Q: What does HSE12s give for Ir5Pt in No. 65 (remark: without LO-TO splitting)?
A: The maximum zone-center phonon frequency (no LO-TO splitting) is 211 1/cm.